Calculated properties

crystal; symmetry; functional; result
ZrCoAs; Pnma; r2SCAN; "Zr 4d orbital occupancy per atom 3.3; centre of gravity of the occupied Zr 4d states with respect to the Fermi energy -2.97 eV; Co 3d orbital occupancy per atom 8.0; centre of gravity of the occupied Co 3d states with respect to the Fermi energy -1.92 eV; As 4s orbital occupancy per atom 1.5; centre of gravity of the occupied As 4s states with respect to the Fermi energy -12.64 eV"
Rb2CeI4Br2; No. 12; r2SCAN+rVV10; ΔHf -1.6 eV/atom
SrNi3Rh4O12; Im-3; r2SCAN+U; "real part of the dielectric function at 633 nm 8.0; optical dielectric constant (imaginary part, 633 nm) 6.3"
FrSr(BH4)3; No. 18; r2SCAN shifted to the HSE06 gap; "refractive index extrapolated to infinite wavelength 1.62; clamped-ion dielectric permittivity ε(∞) 2.63; refractive index n (λ = 589 nm) 1.64; double refraction at long wavelengths 0.006; Δn at 589 nm 0.007; Abbe number (νd) 48"
platinum cadmium phosphide Pt5CdP; No. 123; r2SCAN; "electric field gradient Vzz at Cd 1.53 ×10²¹ V/m²; EFG asymmetry parameter η at the Cd site 0.00; electric field gradient Vzz at P 1.24 ×10²¹ V/m²; EFG asymmetry parameter η at the P site 0.00"
bismuth cadmium protactinium oxide BiCd2PaO6; No. 146; r2SCAN; energy separation ΔE to the next valence band 0.85 eV
Cu7Se2S2; Cmmm; r2SCAN; "average Bader volume of Cu 13.0 Å^3; average Bader volume of Se 23.8 Å^3; average Bader volume of S 18.1 Å^3"
Ta-Ni-Au compound TaNiAu; No. 12; r2SCAN; "first-neighbor distance r(Ta–Ni) 2.53 Å; first-neighbor distance r(Ni–Au) 2.71 Å"
Ba2MgB2S6; No. 12; r2SCAN; "Ba 5p orbital occupancy per atom 6.0; barium 5p band centre (filled states only, valence band top at zero) -12.13 eV; B 2p orbital occupancy per atom 2.3; S 3p orbital occupancy per atom 4.9; sulfur 3p band centre (filled states only, valence band top at zero) -2.29 eV"
Ca-Cu-Zn-Ga compound Ca2CuZn4Ga3; No. 115; r2SCAN; "interband contribution to ε2 at 0.5 eV 89; interband contribution to ε2 at 0.75 eV 39; interband contribution to ε2 at 1 eV 24; interband contribution to ε2 at 1.25 eV 16; interband contribution to ε2 at 1.5 eV 17; interband contribution to ε2 at 2 eV 13"
Ti-V-Mn compound Ti4V3Mn5; No. 38; r2SCAN; "first-neighbor distance r(V–Mn) 2.37 Å; first-neighbor distance r(Ti–Mn) 2.75 Å; Ti–Ti nearest-neighbor distance 2.81 Å"
Ni(IO3)2·4H2O; P21/c; r2SCAN+rVV10; elastic modulus c46 -4.1 GPa
Ni-Pt-Zn compound Ni2PtZn; No. 123; r2SCAN; "electric field gradient Vzz at Ni -1.32 ×10²¹ V/m²; EFG asymmetry parameter η at the Ni site 0.64; modulus of the nickel nuclear quadrupole coupling e²Qq/h 5.18 MHz; highest nuclear quadrupole resonance frequency of nickel 2.76 MHz; electric field gradient Vzz at Zn 2.50 ×10²¹ V/m²; EFG asymmetry parameter η at the Zn site 0.00"
Sr2Ni15Cu2; R-3m; r2SCAN; total magnetic moment per atom 0.4 μB per atom
Hf-Co-In compound Hf5Co2In4; No. 55; r2SCAN; "first-neighbor distance r(Hf–Co) 2.59 Å; first-neighbor distance r(Co–In) 2.76 Å; Hf–Hf nearest-neighbor distance 3.05 Å"
strontium aluminum silicide Sr2Al3Si; No. 166; r2SCAN; "real part of the dielectric function at 633 nm -8.6; optical dielectric constant (imaginary part, 633 nm) 22"